{"compound": "slab model of the tetragonal Hf0.5Zr0.5O2 (112) surface (P42/nmc, free-standing, 8 cation layers)", "system": "indexed on a 3.6 × 3.6 × 5.2 Å cell, Hf and Zr in alternate planes, with 2 H2O taken up on each face per 37 Å² cell", "method": "r²SCAN+rVV10", "remark": "not checked against measurements; it may have no barrier to the lower form; sensitive to the arrangement of H; only metastable; the k-mesh can miss a band edge", "electron affinity (from the bulk band edge, face with the higher vacuum level) [eV]": 2.13, "electron affinity (from the bulk band edge, face with the lower vacuum level) [eV]": 1.68}
{"compound": "unsupported (101) nanosheet comprising 8 cationic layers of orthorhombic Pca21-ZrO2", "system": "polar axis c, at +1.5% biaxial strain, bare", "method": "one-shot HSE06 on r²SCAN+rVV10 orbitals and geometries", "remark": "not checked against measurements; it may have no barrier to the lower form; only metastable; the k-mesh can miss a band edge", "electron affinity (polarization's positive face) [eV]": 1.94, "electron affinity (polarization's negative face) [eV]": 3.12, "calculated band gap (counting any surface states) [eV]": 4.09}
{"compound": "unsupported (101) nanosheet comprising 8 cationic layers of orthorhombic Pca21-HfO2", "system": "polar axis c, with 2 × (F⁻ added on the positive face and O replaced by F on the negative face) per 36 Å² cell", "method": "one-shot HSE06 on r²SCAN+rVV10 orbitals and geometries", "remark": "not checked against measurements; it may have no barrier to the lower form; only metastable; the k-mesh can miss a band edge", "electron affinity (from the bulk band edge, polarization's positive face) [eV]": 2.50, "electron affinity (from the bulk band edge, polarization's negative face) [eV]": 1.98}
{"compound": "a free-standing (001) film of 6 cation layers cut from α-PbO2-type (Pbcn) GeO2", "system": "indexed on a 4.3 × 5.3 × 4.8 Å cell, 2×1 cell, with 2 HF taken up on each face per 46 Å² cell", "method": "r²SCAN+rVV10", "remark": "not checked against measurements; sensitive to the arrangement of H; the k-mesh can miss a band edge", "electron affinity (from the bulk band edge, mean of both faces) [eV]": 5.83}
{"compound": "substrate-free cubic CeO2 film (Fm-3m fluorite phase, (100) orientation, 6 cation layers)", "system": "with 1 HF taken up on each face per 29 Å² cell", "method": "one-shot HSE06 on r²SCAN+rVV10 orbitals and geometries", "remark": "not checked against measurements; sensitive to the arrangement of H; one-shot gaps come out too wide in this compound; the k-mesh can miss a band edge", "electron affinity (from the bulk band edge, mean of both faces) [eV]": 3.71}